crystal	symmetry	case	method	remark	result
PtSnS₄	C2/m, monoclinic	free-standing 2D crystal, layer count 2	r²SCAN+D3(BJ)	-	hole effective mass (harmonic mean over directions) 0.448 mₑ
sodium yttrium sulfide (NaYS₂)	R3̄m, rhombohedral	-	PBEsol	-	hole effective mass (harmonic mean over directions) 0.542 mₑ; highest phonon frequency at q = 0 for the cell used in the calculation 271.8 cm⁻¹
InAgI₄	P2/m, monoclinic	-	PBE+D3	-	hole effective mass (harmonic mean over directions) 0.892 mₑ; GH 9.57 GPa; aggregate Young's modulus Y (VRH) 24.59 GPa; Poisson's ratio (Hill) 0.285
GeHf₃Si₂N₈	Pm, monoclinic	-	PBEsol	doubtful	hole effective mass (harmonic mean over directions) 1.410 mₑ